Calculated properties

When hexagonal SrIn (P6_3/mmc) is calculated with GGA-PBEsol, the formation enthalpy is -0.28 eV atom⁻¹.

We ran TM on tetragonal LiHg2GaTe4 (I-42m) (remark: doubtful: it includes the strain energy of another functional's geometry) and found that its formation enthalpy is -0.33 eV atom⁻¹.

We ran GGA-PBEsol on orthorhombic Ca2GeSe4 (Cmmm) and found that its formation enthalpy is -1.12 eV atom⁻¹.

When rhombohedral Pb4S2SeTe (R-3m) (R-3m ordered phase, 20% dissimilar pairs) is calculated with r²SCAN, the formation enthalpy is -0.62 eV atom⁻¹.

We ran r²SCAN on Pt2RhAl3 (P4/mmm) and found that its formation enthalpy is -1.05 eV atom⁻¹.

When cubic Sc3CrN (Pm-3m) is calculated with PET-OMat-S (machine-learned potential) (remark: not the ground state), the formation enthalpy is -0.57 eV atom⁻¹.

We ran BEEF-vdW on trigonal Hg3Cd5S7Se (P3m1) (remark: doubtful: it includes the strain energy of another functional's geometry) and found that its formation enthalpy is -0.43 eV atom⁻¹.

When tetragonal MoCoFe2 (P4/mmm) is calculated with MACE-MPA-0 (machine-learned potential), the formation enthalpy is 0.07 eV atom⁻¹.

When Bi2Ge3S3Te3 (R3m) is calculated with rVV10, the formation enthalpy is -0.21 eV atom⁻¹.

When CuMn2InTe4 (I-42m) is calculated with GGA-PBEsol, the formation enthalpy is -0.09 eV atom⁻¹.

We ran r²SCAN on Mn3Fe2Co3 (Pmm2) (remark: doubtful: it includes the strain energy of another functional's geometry) and found that its formation enthalpy is 0.27 eV atom⁻¹.

Measurements on In2Te5 (phase not stated) find a formation enthalpy of -175.3 kJ/mol (298.15 K). When monoclinic In2Te5 (C2/m) is calculated with r²SCAN (remark: doubtful: it relaxed to a cell whose proportions differ from the given one's by over 8%), the formation enthalpy is -0.13 eV atom⁻¹.

We ran rev-vdW-DF2 on hexagonal AlB3N3P (P-6m2) and found that its formation enthalpy is 1.39 eV atom⁻¹.

When tetragonal ScZnIn2 (P4/mmm) is calculated with r²SCAN, the formation enthalpy is -0.39 eV atom⁻¹.

When rhombohedral IrCo2Ni2Si10 (R3m) is calculated with LDA, the formation enthalpy is -0.54 eV atom⁻¹.

When tetragonal Mn2AlInN (P4/mmm) is calculated with GGA-PBEsol, the formation enthalpy is -0.10 eV atom⁻¹.

When Si2SO3 (P1) (P1 order with 42% unlike pairs) is calculated with SevenNet-l3i5 (machine-learned potential), the formation enthalpy is -2.18 eV atom⁻¹.

We ran GGA-PBEsol on tetragonal Ti2ZrGeO8 (I-42m) and found that its formation enthalpy is -2.86 eV atom⁻¹.

When orthorhombic InCuSn8 (C222) is calculated with GGA-PBEsol, the formation enthalpy is 0.02 eV atom⁻¹.

We ran r2SCAN-L on tetragonal MnFe2PdNi2 (P4mm) (remark: doubtful: it includes the strain energy of another functional's geometry) and found that its formation enthalpy is -0.06 eV atom⁻¹.

When monoclinic Au3AgBi2In2 (Cm) is calculated with GGA-PBEsol, the formation enthalpy is -0.02 eV atom⁻¹.

When hexagonal TiNi3SiGe (P-6m2) is calculated with LDA, the formation enthalpy is -0.31 eV atom⁻¹.

When orthorhombic GeAs2S2Te2 (Pmm2) is calculated with LDA (remark: doubtful: it includes the strain energy of another functional's geometry), the formation enthalpy is -0.01 eV atom⁻¹.

We ran TM on Mo2Rh3Co3 (Amm2) (remark: doubtful: it includes the strain energy of another functional's geometry) and found that its formation enthalpy is -0.10 eV atom⁻¹.